First-principles data

compound, space group, method, remark, energy relative to the ordered I-4m2 structure [meV/atom]
InGa2As3, C222, rSCAN, doubtful: it includes the strain energy of another functional's geometry, -0.370